Relaxed structures from a DFT study of an N vacancy near the interface of pseudomorphic Al0.5Ga0.5N on GaN(0001)

They can include metastable forms and reference structures, such as a clean host or a free molecule. Learned potentials proposed many of the starting structures, and made any amorphous part.

A periodic cell (Al40Ga120N159, charge -2, net moment 1 μB), relaxed in HSE06:
319
Lattice="12.7344 0 0 0 11.0283 0 0 0 25.6158" pbc="T T T"
N 9.562 1.839 0.677
N 12.681 1.832 0.694
N 6.457 1.879 0.719
N 1.703 4.504 0.716
N 8 4.627 0.682
N 11.18 4.586 0.725
N 4.864 4.682 0.722
N 0.017 7.299 0.682
N 3.201 7.376 0.731
N 6.376 7.421 0.688
N 9.568 7.355 0.725
N 1.55 10.042 0.695
N 7.965 10.125 0.728
N 11.134 10.088 0.671
N 4.739 10.249 0.717
Ga 1.688 0.958 1.078
Ga 11.141 0.901 1.329
Ga 0.059 3.652 1.338
Ga 6.417 3.711 1.347
Ga 9.575 3.674 1.331
Ga 1.635 6.381 1.334
Ga 11.16 6.419 1.349
Ga 7.957 6.462 1.335
Ga 3.183 9.24 1.34
Ga 9.551 9.193 1.348
Ga 12.722 9.153 1.329
Ga 6.331 9.27 1.341
Ga 7.988 0.933 1.355
Ga 4.73 1.208 1.389
Ga 3.416 3.522 1.393
Ga 4.803 6.483 1.356
N 1.644 0.947 3.183
N 7.984 0.932 3.311
N 11.159 0.918 3.289
N 0.023 3.684 3.295
N 6.395 3.696 3.309
N 9.569 3.682 3.293
N 1.605 6.44 3.293
N 7.969 6.447 3.296
N 11.157 6.438 3.304
N 4.796 6.457 3.312
N 0.006 9.193 3.288
N 3.199 9.204 3.297
N 6.377 9.209 3.299
N 9.56 9.198 3.303
N 4.808 0.932 3.354
N 3.209 3.708 3.359
Ga 0.049 1.83 3.874
Ga 9.578 1.846 3.933
Ga 3.199 1.852 3.928
Ga 6.392 1.856 3.947
Ga 1.613 4.605 3.931
Ga 4.802 4.618 3.948
Ga 7.983 4.609 3.934
Ga 11.166 4.594 3.925
Ga 0.019 7.36 3.926
Ga 3.193 7.369 3.926
Ga 6.383 7.375 3.935
Ga 9.565 7.359 3.93
Ga 4.786 10.128 3.931
Ga 7.969 10.123 3.934
Ga 11.156 10.114 3.928
Ga 1.606 10.151 3.873
N 0.019 1.84 5.858
N 3.191 1.845 5.898
N 9.567 1.847 5.892
N 6.387 1.852 5.907
N 1.6 4.606 5.897
N 4.796 4.61 5.908
N 7.977 4.606 5.894
N 11.157 4.6 5.887
N 0.012 7.36 5.887
N 3.192 7.362 5.89
N 6.382 7.364 5.895
N 9.563 7.36 5.891
N 1.6 10.125 5.857
N 4.785 10.114 5.898
N 7.97 10.118 5.895
N 11.152 10.115 5.887
Ga 1.602 0.925 6.516
Ga 4.786 0.928 6.517
Ga 7.975 0.928 6.528
Ga 11.165 0.928 6.509
Ga 0.014 3.674 6.511
Ga 3.195 3.685 6.516
Ga 6.384 3.688 6.534
Ga 9.567 3.684 6.523
Ga 1.602 6.441 6.522
Ga 4.786 6.448 6.527
Ga 7.971 6.443 6.526
Ga 11.156 6.439 6.52
Ga 0.017 9.202 6.507
Ga 3.186 9.204 6.511
Ga 6.376 9.201 6.527
Ga 9.562 9.198 6.523
N 1.597 0.923 8.482
N 4.784 0.925 8.483
N 7.969 0.923 8.491
N 11.153 0.924 8.475
N 0.007 3.677 8.479
N 3.192 3.682 8.482
N 6.377 3.683 8.495
N 9.559 3.681 8.484
N 1.599 6.439 8.484
N 4.782 6.442 8.49
N 7.967 6.439 8.486
N 11.15 6.437 8.484
N 0.009 9.196 8.473
N 3.187 9.197 8.48
N 6.375 9.196 8.488
N 9.558 9.194 8.486
Ga 0.006 1.841 9.115
Ga 3.191 1.844 9.109
Ga 6.373 1.842 9.118
Ga 9.562 1.843 9.113
Ga 1.599 4.599 9.109
Ga 4.78 4.601 9.117
Ga 7.969 4.601 9.119
Ga 11.151 4.597 9.114
Ga 0.008 7.359 9.11
Ga 3.187 7.359 9.116
Ga 6.375 7.359 9.118
Ga 9.558 7.356 9.117
Ga 1.596 10.114 9.114
Ga 4.78 10.116 9.111
Ga 7.965 10.113 9.12
Ga 11.153 10.115 9.108
N 3.186 1.841 11.075
N 6.365 1.838 11.084
N 9.555 1.841 11.076
N 12.732 1.838 11.081
N 1.594 4.598 11.074
N 4.773 4.596 11.083
N 7.963 4.599 11.08
N 11.141 4.595 11.081
N 0.002 7.356 11.074
N 3.181 7.353 11.082
N 6.37 7.355 11.08
N 9.549 7.352 11.083
N 1.589 10.109 11.081
N 4.777 10.112 11.076
N 7.957 10.109 11.084
N 11.146 10.112 11.073
Ga 1.594 0.921 11.703
Ga 4.772 0.919 11.714
Ga 7.962 0.922 11.705
Ga 11.141 0.918 11.715
Ga 0.003 3.678 11.703
Ga 3.181 3.676 11.714
Ga 6.369 3.679 11.705
Ga 9.55 3.676 11.716
Ga 1.589 6.433 11.713
Ga 4.777 6.436 11.705
Ga 7.957 6.433 11.718
Ga 11.145 6.435 11.703
Ga 3.185 9.193 11.704
Ga 6.364 9.191 11.716
Ga 9.554 9.193 11.704
Ga 12.732 9.19 11.714
N 1.619 0.935 13.664
N 4.741 0.9 13.689
N 7.986 0.935 13.665
N 11.108 0.899 13.689
N 0.027 3.692 13.664
N 3.15 3.656 13.689
N 6.395 3.692 13.666
N 9.516 3.657 13.69
N 1.558 6.413 13.687
N 4.803 6.449 13.666
N 7.925 6.414 13.692
N 11.17 6.449 13.664
N 3.211 9.206 13.665
N 6.333 9.171 13.69
N 9.577 9.206 13.664
N 12.7 9.17 13.689
Al 3.178 1.835 14.265
Ga 6.365 1.838 14.278
Al 9.544 1.835 14.265
Ga 12.733 1.837 14.276
Al 1.587 4.592 14.264
Ga 4.774 4.595 14.279
Al 7.953 4.592 14.268
Ga 11.141 4.595 14.277
Al 6.361 7.349 14.268
Al 12.729 7.348 14.264
Ga 3.182 7.351 14.278
Ga 9.55 7.351 14.278
Ga 1.59 10.108 14.277
Al 4.77 10.107 14.265
Ga 7.957 10.109 14.278
Al 11.136 10.105 14.264
N 3.142 1.814 16.163
N 9.506 1.815 16.164
N 0.019 1.85 16.239
N 6.386 1.851 16.241
N 1.552 4.572 16.161
N 4.796 4.607 16.242
N 7.916 4.572 16.167
N 11.162 4.607 16.239
N 6.325 7.329 16.167
N 12.694 7.325 16.162
N 3.205 7.362 16.241
N 9.57 7.364 16.241
N 1.612 10.119 16.239
N 4.735 10.086 16.163
N 7.978 10.122 16.241
N 11.099 10.084 16.162
Al 1.587 0.916 16.798
Ga 4.757 0.908 16.805
Al 7.952 0.917 16.803
Ga 11.121 0.908 16.799
Ga 3.166 3.666 16.805
Al 6.362 3.674 16.806
Ga 9.532 3.666 16.805
Al 12.731 3.677 16.797
Ga 1.575 6.421 16.806
Al 4.772 6.43 16.806
Ga 7.94 6.423 16.808
Al 11.138 6.431 16.801
Al 3.182 9.186 16.799
Ga 6.348 9.181 16.808
Al 9.544 9.188 16.801
Ga 12.714 9.176 16.8
N 1.61 0.929 18.692
N 7.974 0.932 18.698
N 0.024 3.694 18.69
N 6.387 3.688 18.702
N 4.798 6.443 18.702
N 11.164 6.445 18.695
N 3.211 9.199 18.691
N 9.568 9.202 18.695
N 4.729 0.893 18.763
N 11.091 0.891 18.756
N 3.14 3.649 18.763
N 9.506 3.652 18.765
N 1.551 6.404 18.766
N 7.913 6.409 18.769
N 6.32 9.166 18.769
N 12.685 9.157 18.757
Al 3.164 1.827 19.329
Ga 6.356 1.835 19.345
Al 9.527 1.827 19.332
Ga 12.72 1.839 19.316
Al 1.578 4.581 19.34
Ga 4.768 4.59 19.347
Al 7.939 4.585 19.338
Ga 11.139 4.592 19.335
Ga 3.18 7.348 19.341
Al 6.347 7.344 19.341
Ga 9.547 7.349 19.337
Al 12.718 7.335 19.335
Ga 1.586 10.095 19.317
Al 4.755 10.102 19.34
Ga 7.951 10.107 19.339
Al 11.122 10.096 19.328
N 3.122 1.803 21.214
N 9.49 1.81 21.22
N 1.553 4.556 21.232
N 7.909 4.57 21.228
N 6.315 7.33 21.232
N 12.69 7.309 21.224
N 4.72 10.092 21.232
N 11.089 10.075 21.216
N 6.368 1.847 21.305
N 12.729 1.853 21.263
N 4.784 4.598 21.308
N 11.16 4.602 21.293
N 3.201 7.358 21.299
N 9.568 7.36 21.295
N 1.603 10.094 21.265
N 7.969 10.119 21.297
Al 1.553 0.895 21.805
Ga 4.726 0.915 21.896
Al 7.94 0.916 21.87
Ga 11.108 0.901 21.855
Ga 3.159 3.636 21.898
Al 6.358 3.673 21.877
Ga 9.527 3.661 21.868
Al 12.73 3.668 21.867
Ga 1.574 6.406 21.881
Al 4.766 6.427 21.877
Ga 7.933 6.424 21.872
Al 11.136 6.423 21.869
Al 3.174 9.184 21.87
Ga 6.331 9.186 21.882
Al 9.537 9.185 21.867
Ga 12.706 9.164 21.858
N 1.521 0.874 23.655
N 7.967 0.937 23.755
N 11.068 0.879 23.802
N 0.036 3.685 23.756
N 6.4 3.699 23.76
N 9.51 3.651 23.82
N 1.561 6.379 23.838
N 4.802 6.448 23.762
N 7.91 6.419 23.826
N 11.166 6.436 23.758
N 12.669 9.13 23.806
N 3.208 9.207 23.759
N 6.3 9.189 23.837
N 9.562 9.201 23.756
N 4.682 0.922 23.86
N 3.145 3.592 23.865
Ga 6.348 1.848 24.408
Al 9.525 1.828 24.401
Ga 12.699 1.821 24.373
Al 1.607 4.547 24.441
Ga 4.777 4.587 24.411
Al 7.952 4.597 24.406
Ga 11.151 4.583 24.397
Ga 9.55 7.349 24.395
Al 12.727 7.317 24.406
Ga 3.185 7.353 24.404
Al 6.347 7.364 24.411
Ga 1.56 10.079 24.375
Al 4.735 10.141 24.442
Ga 7.946 10.116 24.398
Al 11.121 10.089 24.393
Al 3.018 1.737 24.46

A periodic cell (Al80Ga240N319, charge +3), relaxed in HSE06:
639
Lattice="12.7344 11.0283 0 -12.7344 11.0283 0 0 0 25.6158" pbc="T T T"
N -0.007 1.852 0.706
N -4.779 4.591 0.673
N -1.587 4.595 0.719
N 1.577 4.597 0.666
N 4.792 4.601 0.707
N -6.372 7.333 0.669
N -3.187 7.353 0.718
N -0.019 7.361 0.669
N 3.185 7.351 0.72
N 6.381 7.362 0.669
N -11.135 10.098 0.706
N -7.967 10.098 0.666
N -4.778 10.113 0.72
N -1.599 10.113 0.673
N 1.592 10.11 0.718
N 4.774 10.107 0.674
N 7.965 10.116 0.717
N 11.144 10.11 0.676
N -6.356 12.879 0.707
N -3.172 12.874 0.668
N 0.006 12.869 0.717
N 3.181 12.864 0.674
N 6.364 12.869 0.717
N 9.534 12.874 0.669
N -4.782 15.62 0.676
N -1.589 15.622 0.717
N 1.591 15.621 0.674
N 4.774 15.623 0.718
N -3.178 18.381 0.718
N -0.001 18.362 0.669
N 3.185 18.386 0.719
Ga -3.198 3.679 1.333
Ga -4.776 6.417 1.332
Ga -1.598 6.44 1.346
Ga 1.556 6.501 1.334
Ga 4.81 6.503 1.347
Ga -6.33 9.127 1.334
Ga -3.169 9.188 1.345
Ga -0.011 9.204 1.331
Ga 3.188 9.209 1.345
Ga 6.366 9.205 1.331
Ga 9.544 9.188 1.345
Ga -4.7 11.944 1.347
Ga -1.58 11.947 1.331
Ga 4.766 11.947 1.33
Ga 11.066 11.938 1.332
Ga 1.599 11.953 1.344
Ga 7.946 11.953 1.345
Ga -3.18 14.708 1.333
Ga 0.008 14.705 1.344
Ga 3.178 14.696 1.33
Ga 6.367 14.705 1.344
Ga 1.59 17.444 1.333
Ga 4.776 17.45 1.346
Ga -4.771 17.463 1.333
Ga -1.592 17.451 1.345
Ga -0.045 20.157 1.333
Ga -0.017 3.691 1.366
Ga -9.547 9.169 1.367
Ga -6.342 14.72 1.366
Ga 3.176 4.084 1.469
Ga -11.493 11.746 1.484
Ga -7.612 11.739 1.469
N -3.186 3.675 3.29
N 0 3.678 3.306
N 3.18 3.684 3.3
N -4.778 6.433 3.289
N -1.591 6.436 3.298
N 1.589 6.429 3.286
N 4.777 6.431 3.294
N -9.55 9.191 3.307
N -6.373 9.192 3.287
N -3.185 9.193 3.297
N -0.003 9.19 3.288
N 3.185 9.189 3.297
N 6.365 9.19 3.288
N 9.554 9.193 3.297
N -11.149 11.944 3.312
N -7.955 11.942 3.3
N -1.595 11.946 3.289
N 1.593 11.947 3.297
N 4.773 11.945 3.289
N 7.961 11.949 3.297
N 11.144 11.949 3.286
N -4.778 11.951 3.295
N -6.365 14.707 3.306
N -3.187 14.703 3.29
N 0.001 14.705 3.297
N 3.181 14.703 3.289
N 6.368 14.705 3.297
N -4.778 17.462 3.29
N -1.591 17.463 3.297
N 1.589 17.461 3.29
N 4.777 17.463 3.298
N 0.001 20.22 3.286
Ga -4.781 4.594 3.938
Ga -1.61 4.604 3.942
Ga -6.366 7.341 3.942
Ga -3.188 7.353 3.935
Ga -0.008 7.362 3.942
Ga 3.182 7.361 3.939
Ga 6.375 7.362 3.942
Ga -4.771 10.106 3.94
Ga -1.591 10.112 3.938
Ga 1.59 10.112 3.933
Ga 4.775 10.113 3.936
Ga 7.956 10.111 3.934
Ga 11.137 10.107 3.943
Ga -9.551 12.867 3.936
Ga -3.172 12.87 3.942
Ga 0.002 12.866 3.933
Ga 3.184 12.866 3.935
Ga 6.362 12.866 3.933
Ga 9.539 12.87 3.941
Ga -4.759 15.634 3.945
Ga -1.588 15.622 3.935
Ga 1.593 15.618 3.936
Ga 4.773 15.617 3.933
Ga -3.183 18.382 3.935
Ga -0.001 18.37 3.942
Ga 3.182 18.36 3.941
Ga -0.037 1.86 3.975
Ga 1.556 4.616 3.977
Ga 4.809 4.615 3.973
Ga -11.143 10.068 3.975
Ga -7.96 10.07 3.977
Ga -6.335 12.887 3.973
N -0.001 1.839 5.903
N -4.776 4.596 5.89
N -1.592 4.595 5.891
N 1.59 4.595 5.904
N 4.775 4.594 5.902
N 3.182 7.349 5.888
N -6.369 7.355 5.891
N -3.185 7.352 5.888
N 0 7.351 5.891
N 6.365 7.351 5.891
N -11.143 10.109 5.903
N -7.961 10.11 5.904
N -4.779 10.111 5.889
N -1.594 10.109 5.889
N 1.59 10.108 5.887
N 4.775 10.108 5.889
N 7.959 10.109 5.887
N 11.144 10.111 5.89
N -9.551 12.867 5.87
N -6.369 12.867 5.902
N -3.187 12.866 5.891
N -0.002 12.866 5.887
N 3.183 12.866 5.888
N 6.366 12.866 5.887
N 9.552 12.866 5.891
N -4.777 15.623 5.893
N -1.594 15.624 5.888
N 1.591 15.625 5.889
N 4.774 15.624 5.887
N -3.185 18.381 5.888
N 0 18.383 5.891
N 3.182 18.382 5.891
Ga -3.188 3.677 6.534
Ga 3.183 3.677 6.544
Ga -4.775 6.432 6.532
Ga -1.595 6.436 6.534
Ga 1.591 6.443 6.542
Ga 4.774 6.442 6.542
Ga -6.361 9.186 6.542
Ga -3.183 9.19 6.532
Ga 0 9.193 6.531
Ga 3.182 9.194 6.53
Ga 6.366 9.193 6.531
Ga 9.547 9.19 6.532
Ga -11.144 11.947 6.544
Ga -7.959 11.948 6.544
Ga -4.769 11.944 6.542
Ga -1.59 11.947 6.53
Ga 1.591 11.948 6.527
Ga 4.774 11.948 6.528
Ga 7.954 11.947 6.53
Ga 11.134 11.944 6.542
Ga -6.361 14.709 6.55
Ga -3.181 14.705 6.534
Ga 0 14.703 6.529
Ga 3.183 14.703 6.528
Ga 6.365 14.703 6.529
Ga -4.775 17.464 6.534
Ga -1.594 17.46 6.531
Ga 1.59 17.458 6.534
Ga 4.775 17.457 6.534
Ga -0.008 20.214 6.543
Ga -0.009 3.681 6.55
Ga -9.552 9.181 6.55
N -3.184 3.676 8.484
N -0.001 3.676 8.495
N 3.182 3.673 8.487
N -4.777 6.434 8.483
N -1.593 6.433 8.487
N 1.591 6.432 8.488
N 4.773 6.432 8.49
N -9.552 9.191 8.495
N -6.369 9.192 8.489
N -3.186 9.191 8.485
N -0.002 9.189 8.482
N 3.182 9.189 8.484
N 6.367 9.189 8.482
N 9.55 9.191 8.485
N -11.141 11.949 8.489
N -7.963 11.949 8.487
N -4.778 11.947 8.491
N -1.594 11.947 8.482
N 1.59 11.947 8.482
N 4.775 11.947 8.48
N 7.959 11.947 8.484
N 11.143 11.947 8.489
N -6.369 14.704 8.494
N -3.186 14.705 8.484
N -0.002 14.704 8.483
N 3.182 14.705 8.481
N 6.366 14.704 8.483
N -4.777 17.461 8.484
N -1.593 17.462 8.485
N 1.591 17.463 8.484
N 4.774 17.462 8.486
N -0.001 20.22 8.489
Ga -0.003 1.837 9.134
Ga -4.777 4.596 9.121
Ga -1.597 4.596 9.13
Ga 1.591 4.597 9.131
Ga 4.773 4.596 9.133
Ga -6.368 7.351 9.125
Ga -3.187 7.352 9.125
Ga -0.002 7.355 9.125
Ga 3.181 7.354 9.13
Ga 6.368 7.355 9.124
Ga -11.146 10.108 9.134
Ga -7.959 10.109 9.131
Ga -4.776 10.108 9.13
Ga -1.592 10.11 9.121
Ga 1.589 10.11 9.122
Ga 4.775 10.111 9.119
Ga 7.956 10.109 9.123
Ga 11.14 10.109 9.128
Ga -9.551 12.867 9.136
Ga -6.369 12.865 9.133
Ga -3.182 12.867 9.124
Ga -0.002 12.866 9.121
Ga 3.183 12.867 9.118
Ga 6.364 12.866 9.121
Ga 9.548 12.867 9.124
Ga -4.773 15.626 9.127
Ga -1.593 15.623 9.124
Ga 1.592 15.622 9.12
Ga 4.773 15.621 9.123
Ga -3.185 18.38 9.125
Ga 0 18.379 9.125
Ga 3.181 18.376 9.13
N -0.002 1.836 11.087
N -4.775 4.597 11.074
N -1.595 4.593 11.085
N 1.594 4.595 11.082
N 4.77 4.592 11.087
N 3.18 7.35 11.084
N -6.367 7.354 11.077
N -3.187 7.351 11.08
N 0.001 7.353 11.077
N 6.367 7.353 11.077
N -11.146 10.11 11.087
N -7.959 10.112 11.082
N -4.78 10.108 11.085
N -1.591 10.11 11.074
N 1.588 10.107 11.078
N 4.776 10.11 11.073
N 7.955 10.107 11.079
N 11.144 10.111 11.079
N -9.55 12.868 11.085
N -6.373 12.864 11.087
N -3.184 12.867 11.077
N -0.004 12.865 11.078
N 3.184 12.867 11.071
N 6.364 12.865 11.078
N 9.552 12.867 11.077
N -4.776 15.624 11.079
N -1.596 15.622 11.079
N 1.592 15.625 11.073
N 4.771 15.622 11.079
N -3.188 18.379 11.08
N 0.001 18.383 11.077
N 3.18 18.381 11.085
Ga -3.189 3.675 11.721
Ga 0 3.677 11.717
Ga 3.18 3.675 11.73
Ga -4.779 6.431 11.72
Ga -1.592 6.435 11.71
Ga 1.588 6.432 11.724
Ga 4.776 6.435 11.713
Ga -9.551 9.191 11.717
Ga -6.371 9.188 11.725
Ga -3.182 9.191 11.709
Ga -0.003 9.19 11.719
Ga 3.184 9.193 11.708
Ga 6.363 9.19 11.719
Ga 9.55 9.191 11.709
Ga -11.142 11.948 11.72
Ga -7.963 11.946 11.731
Ga -4.774 11.949 11.713
Ga -1.594 11.946 11.719
Ga 1.592 11.949 11.705
Ga 4.771 11.946 11.716
Ga 7.958 11.948 11.708
Ga 11.138 11.946 11.724
Ga -6.367 14.705 11.716
Ga -3.186 14.703 11.721
Ga 0.001 14.705 11.707
Ga 3.18 14.702 11.717
Ga 6.367 14.705 11.707
Ga -4.779 17.461 11.721
Ga -1.592 17.462 11.709
Ga 1.588 17.459 11.72
Ga 4.776 17.461 11.71
Ga -0.004 20.217 11.724
N -3.215 3.659 13.686
N 0.031 3.693 13.672
N 3.152 3.657 13.698
N -4.807 6.416 13.685
N 1.561 6.414 13.691
N 4.805 6.449 13.667
N -1.563 6.451 13.663
N -9.522 9.21 13.672
N -6.4 9.174 13.691
N -3.154 9.208 13.662
N -0.031 9.173 13.684
N 3.213 9.208 13.661
N 6.336 9.173 13.684
N 9.58 9.208 13.662
N -7.992 11.931 13.698
N -1.623 11.93 13.684
N 4.744 11.93 13.682
N 11.113 11.931 13.691
N -11.112 11.966 13.674
N -4.748 11.966 13.667
N 1.621 11.965 13.659
N 7.989 11.965 13.661
N -6.34 14.721 13.671
N -3.215 14.687 13.686
N 0.029 14.722 13.659
N 3.152 14.687 13.682
N 6.397 14.722 13.66
N -4.807 17.444 13.686
N 1.561 17.444 13.686
N -1.562 17.48 13.661
N 4.805 17.479 13.662
N -0.029 20.202 13.691
Ga 0.002 1.838 14.288
Al -4.779 4.594 14.264
Ga -1.593 4.598 14.279
Al 1.591 4.595 14.275
Ga 4.775 4.597 14.287
Al -6.37 7.35 14.265
Ga -3.183 7.354 14.278
Al -0.003 7.353 14.265
Ga 3.185 7.356 14.278
Al 6.366 7.353 14.265
Ga -11.142 10.112 14.288
Al -7.961 10.11 14.275
Ga -4.773 10.11 14.278
Al -1.593 10.109 14.264
Ga 1.593 10.112 14.276
Al 4.773 10.11 14.263
Ga 7.96 10.111 14.277
Al 11.139 10.108 14.266
Al -9.553 12.866 14.28
Ga -6.366 12.867 14.287
Al -3.184 12.866 14.265
Ga 0.002 12.868 14.276
Al 3.181 12.866 14.262
Ga 6.367 12.868 14.276
Al 9.547 12.866 14.265
Al -4.776 15.624 14.266
Ga -1.589 15.625 14.277
Al 1.59 15.621 14.263
Ga 4.776 15.623 14.276
Ga -3.182 18.382 14.277
Al -0.002 18.378 14.265
Ga 3.185 18.379 14.279
N -4.809 4.576 16.161
N -1.565 4.612 16.239
N 1.563 4.575 16.178
N -6.401 7.333 16.163
N -0.034 7.335 16.163
N 6.335 7.335 16.162
N -3.156 7.369 16.237
N 3.211 7.372 16.238
N -7.992 10.095 16.178
N -4.746 10.125 16.238
N -1.625 10.091 16.161
N 1.619 10.127 16.235
N 4.742 10.092 16.16
N 7.986 10.126 16.236
N 11.108 10.09 16.163
N -9.584 12.848 16.185
N -3.216 12.848 16.162
N 3.15 12.848 16.159
N 9.516 12.848 16.162
N 0.028 12.883 16.235
N 6.394 12.883 16.235
N -4.808 15.606 16.163
N -1.563 15.64 16.236
N 1.559 15.604 16.16
N 4.803 15.639 16.235
N -3.156 18.397 16.237
N -0.033 18.361 16.162
N 3.211 18.396 16.238
N 0.031 1.852 16.254
N 4.799 4.611 16.253
N -11.116 10.13 16.254
N -6.343 12.881 16.253
Ga -3.196 3.671 16.799
Al 0 3.682 16.797
Ga 3.174 3.668 16.819
Ga -4.785 6.426 16.799
Al -1.589 6.438 16.796
Ga 1.582 6.436 16.798
Al 4.78 6.443 16.795
Al -9.547 9.188 16.797
Ga -6.372 9.181 16.798
Al -3.177 9.193 16.796
Ga -0.009 9.188 16.799
Al 3.188 9.197 16.795
Ga 6.356 9.188 16.799
Al 9.552 9.193 16.796
Ga -7.971 11.944 16.819
Al -4.765 11.948 16.795
Ga -1.599 11.942 16.799
Ga 4.765 11.944 16.799
Ga 11.126 11.94 16.798
Al -11.136 11.952 16.82
Al 1.597 11.951 16.795
Al 7.96 11.951 16.795
Al -6.358 14.71 16.796
Ga -3.191 14.699 16.799
Al 0.005 14.707 16.795
Ga 3.174 14.698 16.799
Al 6.37 14.707 16.795
Ga -4.784 17.458 16.799
Al -1.588 17.463 16.795
Ga 1.581 17.453 16.799
Al 4.78 17.461 16.796
Ga -0.015 20.209 16.798
N 0.027 3.7 18.695
N -1.559 6.455 18.694
N 4.809 6.461 18.694
N -9.518 9.203 18.695
N -3.149 9.21 18.694
N 3.217 9.213 18.693
N 9.582 9.21 18.694
N -11.101 11.972 18.741
N -4.735 11.964 18.693
N 1.626 11.968 18.691
N 7.989 11.967 18.692
N -6.327 14.728 18.695
N 0.034 14.723 18.692
N 6.4 14.723 18.692
N -1.56 17.479 18.693
N 4.809 17.479 18.694
N -3.218 3.658 18.762
N 3.153 3.652 18.81
N -4.806 6.413 18.762
N 1.559 6.422 18.762
N -6.395 9.168 18.762
N -0.032 9.175 18.762
N 6.334 9.176 18.762
N -7.997 11.934 18.81
N -1.621 11.929 18.761
N 4.742 11.93 18.761
N 11.104 11.927 18.762
N -3.214 14.686 18.762
N 3.151 14.686 18.761
N -4.807 17.446 18.763
N 1.559 17.441 18.762
N -0.038 20.196 18.762
Ga -0.015 1.85 19.311
Al -4.785 4.591 19.324
Ga -1.595 4.606 19.323
Al 1.57 4.606 19.313
Ga 4.8 4.616 19.308
Al -6.372 7.342 19.323
Ga -3.178 7.358 19.324
Al -0.01 7.356 19.323
Ga 3.19 7.366 19.323
Al 6.366 7.358 19.323
Ga -11.14 10.091 19.311
Al -7.961 10.086 19.313
Ga -4.763 10.111 19.323
Al -1.596 10.108 19.324
Ga 1.599 10.118 19.324
Al 4.769 10.11 19.324
Ga 7.964 10.116 19.324
Al 11.131 10.103 19.323
Ga -6.338 12.879 19.308
Al -3.181 12.864 19.323
Ga 0.011 12.871 19.324
Al 3.177 12.863 19.324
Ga 6.371 12.871 19.324
Al 9.536 12.864 19.322
Al -4.771 15.626 19.323
Ga -1.581 15.626 19.324
Al 1.586 15.616 19.324
Ga 4.782 15.623 19.325
Ga -3.175 18.386 19.324
Al -0.008 18.37 19.323
Ga 3.191 18.373 19.323
Al -9.556 12.864 19.376
N -4.813 4.573 21.221
N 1.534 4.597 21.213
N -6.401 7.323 21.221
N -0.042 7.34 21.222
N 6.339 7.341 21.222
N -7.988 10.059 21.213
N -1.629 10.092 21.221
N 4.74 10.091 21.221
N 11.104 10.088 21.223
N -3.209 12.848 21.221
N 3.148 12.846 21.22
N 9.506 12.848 21.221
N -4.805 15.607 21.222
N 1.557 15.601 21.221
N -0.037 18.351 21.221
N 0.001 1.862 21.281
N -1.568 4.617 21.292
N 4.827 4.636 21.282
N -3.157 7.371 21.291
N 3.213 7.373 21.293
N -11.122 10.099 21.281
N -4.745 10.126 21.293
N 1.621 10.129 21.291
N 7.989 10.13 21.29
N -6.308 12.892 21.282
N 0.033 12.884 21.29
N 6.393 12.884 21.29
N -1.56 15.639 21.29
N 4.804 15.638 21.29
N -3.152 18.398 21.291
N 3.213 18.391 21.291
N -9.584 12.848 21.395
Al -0.013 3.686 21.849
Ga 3.174 3.793 21.779
Al -9.55 9.174 21.849
Al -11.232 11.896 21.792
Ga -7.863 11.882 21.779
Ga 11.103 11.937 21.849
Al -6.346 14.718 21.849
Ga -0.029 20.19 21.849
Ga -3.202 3.672 21.851
Ga -4.783 6.42 21.851
Al -1.593 6.441 21.853
Ga 1.57 6.458 21.851
Al 4.79 6.465 21.852
Ga -6.359 9.16 21.851
Al -3.174 9.192 21.854
Ga -0.012 9.195 21.852
Al 3.188 9.203 21.855
Ga 6.358 9.195 21.852
Al 9.549 9.191 21.854
Al -4.742 11.947 21.852
Ga -1.592 11.943 21.852
Ga 4.762 11.944 21.853
Al 1.598 11.952 21.855
Al 7.954 11.952 21.854
Ga -3.186 14.701 21.851
Al 0.007 14.705 21.855
Ga 3.173 14.695 21.853
Al 6.368 14.705 21.855
Ga 1.581 17.446 21.851
Ga -4.781 17.462 21.851
Al -1.59 17.458 21.854
Al 4.779 17.455 21.854
Al -9.551 12.867 23.631
N -11.144 11.947 23.717
N -3.218 3.658 23.816
N 0.036 3.694 23.755
N 3.151 3.679 23.789
N -4.809 6.412 23.815
N 1.556 6.414 23.819
N -1.559 6.453 23.754
N 4.811 6.456 23.756
N -9.518 9.213 23.755
N -6.403 9.17 23.819
N -3.149 9.211 23.755
N -0.035 9.174 23.815
N 3.218 9.211 23.755
N 6.333 9.174 23.815
N 9.584 9.21 23.755
N -7.974 11.919 23.789
N -1.624 11.929 23.815
N 4.74 11.928 23.816
N 11.104 11.928 23.818
N -4.739 11.968 23.756
N 1.627 11.967 23.753
N 7.99 11.969 23.752
N -6.334 14.724 23.755
N -3.219 14.686 23.816
N 0.035 14.725 23.754
N 3.149 14.684 23.816
N 6.401 14.725 23.754
N -4.809 17.442 23.816
N 1.559 17.441 23.816
N -1.559 17.48 23.753
N 4.808 17.481 23.754
N -0.036 20.195 23.818
Ga -0.012 1.846 24.352
Al -4.784 4.592 24.387
Ga -1.598 4.604 24.377
Al 1.58 4.599 24.366
Ga 4.791 4.608 24.355
Al -6.371 7.339 24.381
Ga -3.183 7.355 24.377
Al -0.012 7.359 24.381
Ga 3.187 7.366 24.374
Al 6.372 7.36 24.381
Ga -11.142 10.096 24.352
Al -7.964 10.098 24.366
Ga -4.765 10.108 24.373
Al -1.595 10.111 24.386
Ga 1.595 10.117 24.379
Al 4.772 10.112 24.388
Ga 7.962 10.116 24.377
Al 11.132 10.104 24.383
Ga -6.349 12.875 24.355
Al -3.176 12.869 24.381
Ga 0.009 12.87 24.379
Al 3.18 12.864 24.389
Ga 6.366 12.87 24.378
Al 9.534 12.868 24.381
Al -4.77 15.627 24.387
Ga -1.583 15.624 24.378
Al 1.589 15.616 24.388
Ga 4.778 15.62 24.379
Ga -3.176 18.383 24.377
Al -0.005 18.366 24.381
Ga 3.188 18.371 24.377
